[PBE] NaAgSe [I4/mmm, #139] (remark: without LO-TO splitting): top zone-centre optical mode = 237 cm^-1
[r2SCAN] cubic perovskite BaMoO3 [Pm-3m], at 15 GPa (remark: without LO-TO splitting): top zone-centre optical mode = 638 cm^-1
[PBEsol] ThRh₂Si₂ [I4/mmm, #139] (remark: without LO-TO splitting): top zone-centre optical mode = 415 cm^-1
[r²SCAN+rVV10] WMoSe₂Te₂ [P3m1, #156], +0.75% isotropic strain within the (0001) plane (remark: without LO-TO splitting): top zone-centre optical mode = 339 cm^-1